DFT results

Q: What does DFT (PBEsol) give for pyrite-type platinum pernitride (remark: doubtful: two programs disagree under PBEsol)?
A: The ΔEf is 0.19 eV/atom.